[LDA against the same mixture] NaLiB2O4 (P21/c), compare: mixture: ΔE_LDA vs. competing-phase mixture = 56 meV atom⁻¹
[r²SCANh] Ba3N2(CN2)2 (C2/m): cell volume per atom = 20.3 Å^3/atom